Calculations on Y2Ni3Si (P63/mmc, hexagonal) with r2SCAN meta-GGA yield a perceptual lightness L* of 78, a CIELAB a* of -1, a b* coordinate in CIELAB colour space of 0.00 and a C* of 1.